Simulation summary

When the (110) surface of NbMo3 in Fm-3m (6.7 Å film) is calculated with r2SCAN+D3(BJ)-ATM, the density of states within about 0.2 eV of the Fermi level is 1.090 states/eV per atom.
When the (001) surface of Pd5Au2Zn2 in C2/m (11.3 Å film) is calculated with vdW-DF3-opt1 (remark: doubtful: it includes the strain energy of another functional's geometry), the surface energy is 1.66 J/m2.
When a substitutional chlorine impurity at the tellurium site (site 3 of 3) in Bi4GeSTe6 in P-3m1 (substituted fraction x = 1/18) is calculated with HSE06 (remark: doubtful: it includes the strain energy of another functional's geometry), the substitution energy is -0.15 eV.
When a neutral oxygen monovacancy (site 3 of 4) in monoclinic LaO4P (relative to the pure elements, supercell of 24 atoms) is calculated with r²SCAN, the formation energy is 4.98 eV.
When AgAs2AuCa2 in P-6m2 is calculated with HSE06 (remark: doubtful: it includes the strain energy of another functional's geometry), the formation energy is -0.89 eV/atom.
When the (10-10) surface of Hf6In2N in P-3m1 (10.8 Å film) is calculated with r²SCAN, the work function is 4.14 eV.
We ran PBEsol on Ga substituting for Zn in MgHfZn2 in Fm-3m (1 in 16) and found that its substitution energy is -0.07 eV.
When Ca2Ge3N4SiSr2 in Pm is calculated with N12 (remark: doubtful: the cell and its end members may not have kept one structure), the energy of mixing from SrCaGe2N2 and SrCaSi2N2 in the P21/m structure is 8.331 meV/atom.